Computed values

aluminum nitride (AlN), B(Al)-Si(Al) associate, C1 geometry, q = +1
functional: r2SCAN meta-GGA
mean separation of the defect's boron atom from 3 neighbouring nitrogen atoms: 1.555 angstrom
mean separation of the defect's silicon atom from 2 neighbouring nitrogen atoms: 1.752 angstrom
net spin magnetic moment: 0 μB